Simulation summary

| Compound | Symmetry | Case | Functional | Electron work function [eV] |
|---|---|---|---|---|
| ZrYSb | I4/mmm, tetragonal | (110) surface plane, terminated by half a plane of Zr over YSb | r²SCAN+rVV10 | 3.5 |
| Ni4Ca3Si4 | I-43m, cubic | (110) surface plane, terminated by CaNi2Si2 over Ni | r2SCAN meta-GGA | 3.5 |
| Ga2Zn2Cu5 | C2/m, monoclinic | (510) surface plane, terminated by Ga over Cu5Zn2 | r2SCAN meta-GGA | 4.5 |
| Al2Fe7 | P-3m1, trigonal | (0001) surface plane, terminated by Al over Fe | r2SCAN meta-GGA | 4.3 |